Calculated properties

## low-cristobalite SiO2 (101) facet terminated by single silanols at 4.9/nm², P atom (in a molecule with no bond to the surface; bonded to 4 O) of intact adsorbed PO(OMe)3, adsorbed at a surface density of 0.61 × 10¹⁴ per cm²
r2SCAN ΔSCF on r2SCAN+rVV10 geometries results
remark: its lab check passed, but had no case like this
BE(P 2p3/2) relative to E_vac of the surface prior to adsorption (single-line experimental calibration): 140.20 eV

## HfO2 on Si(001), added P atom (bonded to 2 Si at 2.20 to 2.21 Å with an angle of 104°; 0.4 Å into the Si from the interface) at a Si dangling bond (backed by two Si and one O) with P in place of the Si (charge -2; 0.4 Å into the Si from the interface) in a stack
HSE06 ΔSCF results
remark: atoms' shifts narrowly missed their lab check; one small model of the interface; includes a wider rearrangement of the stack
P 2p3/2 BE (vs. Si VBM, calibrated to one measured peak): 126.57 eV